DFT results

| crystal | symmetry | case | experiment | functional | remark | result |
|---|---|---|---|---|---|---|
| antiperovskite Co₃SnC | - | - | - | WC | - | magnetic moment 0.31 μB/atom |
| PdAu | R3̄m | +1% biaxial strain parallel to (0001) | - | DFT (PBEsol) | - | strain perpendicular to the (0001) plane -1.048 % |
| SrCoOSe | Cmcm | - | - | SevenNet-l3i5 (machine-learned potential) | without LO-TO splitting | maximum zone-center phonon frequency (no LO-TO splitting) 532 cm^-1 |
| LaPb₂TaO₆ | C2/m | - | - | DFT (PBEsol) | - | electron band mass 0.36 m_e |
| ordered LuTa₀.₅Nb₀.₅O₄ | Immm | +2.4% uniaxial deformation along [001] | - | DFT (PBEsol) | - | hole effective mass mh* harmonically averaged over directions 2.591 m_e; energy difference ΔE with respect to the unstrained lattice 6.051 meV/atom; axial stress under uniaxial loading (tensile positive) 6.471 GPa |
| TlInTe₅ | I4̄ | I4̄ ordered phase, 100% dissimilar pairs | - | DFT (PBEsol) | - | cell volume per atom 33.5 Å³/atom |
| Ta₄Ru₂C₃N₃ | P6̄2m | +3% biaxial strain parallel to (101̄0) | - | DFT (PBE) | - | cell volume per atom 11.3 Å³/atom |
| rutile stannic oxide | P4₂/mnm | - | Poisson's ratio 0.294 (rutile, 298 K, Hill average from single-crystal constants, ultrasonic pulse) | DFT (PBE) | - | Poisson's ratio (Voigt–Reuss–Hill average) 0.291 |